Calculated properties

At the vdW-DF3-opt2 level, Sr2La2CuAgO8 [Amm2] shows a density of states within about 0.4 eV of the Fermi energy of 0.236 states/eV per atom.
At the HSEsol level, SrTeSe2 [P4mm] (remark: doubtful: the k-mesh, or the interpolation on it, may be too coarse) shows a density of states within about 0.2 eV of the Fermi energy of 0.084 states/eV per atom.
At the PBE0 level, CsLiWO4 [I-4] shows a calculated smallest direct gap of 7.021 eV.
At the GGA-PBEsol level, ordered Mg0.2Zn0.8S0.2Te0.8 [I-4m2] shows an E_form of -0.52 eV per atom.